crystal  case  method  modification-induced vacuum level shift, measured against the potential deep inside the slab [eV]
rearranged form of bare β-Ga2O3(010), after replacing 2.9 O per nm² by S  1.37 nm² cell  HSE06//r2SCAN+rVV10  0.20